Calculated properties

1. Li3P7 (R3m): r²SCAN shear modulus G 11 GPa, tensile modulus 28 GPa
2. TiB4 (Cmcm): GGA-PBE shear modulus G 237 GPa, tensile modulus 539 GPa
3. B2 LuCd: r²SCAN shear modulus G 34 GPa, tensile modulus 87 GPa
4. Ti4Cu2Al3B10 (Cmmm), no spin: r²SCAN shear modulus G 161 GPa, tensile modulus 383 GPa
5. NbNiB2 (Pnma): r²SCAN shear modulus G 187.9 GPa, tensile modulus 462 GPa
6. NdCrB2S (P3m1): GGA-PBE shear modulus G 88 GPa, tensile modulus 216 GPa
7. SrPd2Cd (R-3m): r²SCAN shear modulus G 30 GPa, tensile modulus 81 GPa
8. Pr2AlRhO6 (R-3): r²SCAN shear modulus G 83 GPa, tensile modulus 219 GPa
9. TiNbCSe (P-3m1): GGA-PBE shear modulus G 102 GPa, tensile modulus 255 GPa
10. La3Pt3As2P (P-3m1): r²SCAN shear modulus G 46 GPa, tensile modulus 123 GPa
11. WRe2Ni2Os (P21/m): r²SCAN shear modulus G 147 GPa, tensile modulus 385 GPa
12. AlPS4 (P-42c): r²SCAN shear modulus G 9 GPa, tensile modulus 22 GPa
13. SrSeO3 (P21/m): r²SCAN+rVV10 shear modulus G 33 GPa, tensile modulus 85 GPa
14. Gd2Th3C (R-3m): r²SCAN shear modulus G 22.6 GPa, tensile modulus 58 GPa
15. BaMgIn (Pnma): GGA-PBE shear modulus G 12 GPa, tensile modulus 30 GPa
16. Tl5InTe4 (P-1): r²SCAN+rVV10 shear modulus G 5.8 GPa, tensile modulus 15.7 GPa
17. KVO3 (Pbcm): r²SCAN shear modulus G 12 GPa, tensile modulus 31 GPa
18. calcite-type TiBO3 (R-3c): GGA-PBE shear modulus G 69 GPa, tensile modulus 183 GPa
19. CoO2 (Pbcn): r²SCAN shear modulus G 156 GPa, tensile modulus 390 GPa
20. Rb2Au3As2 (P-3m1): r²SCAN+rVV10 shear modulus G 5 GPa, tensile modulus 14 GPa
21. La3Os2N6 (I4/mmm): r²SCAN shear modulus G 103.5 GPa, tensile modulus 266 GPa
22. Ba2CuScO4 (P4/mmm): r²SCAN shear modulus G 39 GPa, tensile modulus 103 GPa
23. Li4SiO4 (Cmcm): r²SCAN shear modulus G 59.8 GPa, tensile modulus 149 GPa [experiment: Li4SiO4 (P21/m): Young's modulus = 138 GPa (ceramic)]
24. GdAuSn (F-43m): r²SCAN shear modulus G 42.2 GPa, tensile modulus 109 GPa
25. GdPt3 (Pm-3m): r²SCAN shear modulus G 71 GPa, tensile modulus 189 GPa
26. cubic perovskite SrFeO3 (Pm-3m): r²SCAN+U shear modulus G 102 GPa, tensile modulus 255 GPa
27. K3AgCr2O8 (P-3m1): r²SCAN+rVV10 shear modulus G 17 GPa, tensile modulus 44 GPa
28. RbScF4 (P21/m): r²SCAN+rVV10 shear modulus G 24 GPa, tensile modulus 59 GPa
29. RbScO2 (R-3m): GGA-PBE shear modulus G 58 GPa, tensile modulus 144 GPa
30. SrGdRu4P4 (P4/mmm): r²SCAN shear modulus G 72 GPa, tensile modulus 178 GPa
31. LaAu3 (Cmcm): r²SCAN shear modulus G 20 GPa, tensile modulus 56 GPa
32. BiAuS2 (P3121): r²SCAN+rVV10 shear modulus G 14.4 GPa, tensile modulus 37.5 GPa